Calculated properties

HISS run on V_O with 2 added H near the a-Al2O3/a-InGaZnO4 interface, 6.6 Å into the amorphous InGaZnO4 from interface 2 (remark: one site in one model; a lower structure may be missing; the passivant doesn't stay bonded at the defect; a nearby site is lower; a lower state of another sort isn't counted; an unsure charge correction; not checked against measurements) finished: defect passivation energy, H2 molecule reference, mid-gap Fermi level of amorphous InGaZnO4 (negative = energy released) = -3.81 eV
HSE run on an O vacancy with added 2 H near the interface of amorphous Al2O3 on bixbyite In2O3(001), 7.3 Å into the bixbyite In2O3 from interface 1 (remark: one site in one model; the passivant doesn't stay bonded at the defect; an unsure charge correction; not checked against measurements) finished: energy of the passivation reaction (products minus reactants), with the atomic chemical potential set by H2 molecules and E_F at the centre of the gap of bixbyite In2O3 = -2.44 eV